Calculated properties

Calculations on an interstitial B atom (B_i) in RuO2 (ruthenium oxide) (space group P4_2/mnm) (P_B2H6 = P_H2 = 1 bar, solid solution only, compounds not considered) with RPBE on rescaled r2SCAN geometries (remark: not checked against measurements; run without spin, though r2SCAN would give the crystal moments; beyond the dilute limit, so only a formal value) yield a log₁₀ ceq (dissolved B atoms per host atom, T = 100 °C) of 27.6, a log₁₀ ceq (dissolved B atoms per host atom, T = 400 °C) of 17.4 and a log₁₀ ceq (dissolved B atoms per host atom, T = 800 °C) of 12.7.